DFT results

La₂O₂Se (P3̄m1), temperature: 300 | r2SCAN meta-GGA | coherence fraction κ_C/(κ_P + κ_C) at room temperature from r2SCAN BTE calculations 1 % | proportion of heat-carrying phonon scattering due to four-phonon interactions in an r2SCAN BTE calculation at room temperature 5 %
LiCaGaN₂ (lithium calcium gallium nitride) (P2₁/c) | r2SCAN meta-GGA | coherence fraction κ_C/(κ_P + κ_C) at room temperature from r2SCAN BTE calculations 5 % | ratio of largest to smallest principal lattice thermal conductivity at room temperature from the phonon Boltzmann equation at the r²SCAN level 1.35 | minimum principal component of κ_ph(300 K) from the BTE at the r²SCAN level 7.15 W/(m K) | average frequency-normalised phonon linewidth at room temperature (Boltzmann transport, r2SCAN) 1.7 % | r2SCAN-BTE phonon thermal conductivity at room temperature, maximised over all directions 9.63 W/(m K) | mean free path above which phonons carry half of the heat at room temperature (Boltzmann transport, r²SCAN) 60.5 nm
RbSrBiO₃ (rubidium strontium bismuth oxide) (P3) | Boltzmann equation in r²SCAN | coherence fraction κ_C/(κ_P + κ_C) at room temperature from r2SCAN BTE calculations 14 % | lattice thermal conductivity (κ_xx + κ_yy + κ_zz)/3 at room temperature in r2SCAN 1.55 W/(m K) | ratio of largest to smallest principal lattice thermal conductivity at room temperature from the phonon Boltzmann equation at the r²SCAN level 2.36 | minimum principal component of κ_ph(300 K) from the BTE at the r²SCAN level 0.81 W/(m K) | average frequency-normalised phonon linewidth at room temperature (Boltzmann transport, r2SCAN) 4.4 %
KInGe2O6 (C2/c) | r2SCAN meta-GGA | coherence fraction κ_C/(κ_P + κ_C) at room temperature from r2SCAN BTE calculations 7 % | ratio of largest to smallest principal lattice thermal conductivity at room temperature from the phonon Boltzmann equation at the r²SCAN level 1.20 | minimum principal component of κ_ph(300 K) from the BTE at the r²SCAN level 4.80 W/(m K) | average frequency-normalised phonon linewidth at room temperature (Boltzmann transport, r2SCAN) 1.8 % | r2SCAN-BTE phonon thermal conductivity at room temperature, maximised over all directions 5.76 W/(m K) | mean free path above which phonons carry half of the heat at room temperature (Boltzmann transport, r²SCAN) 38.5 nm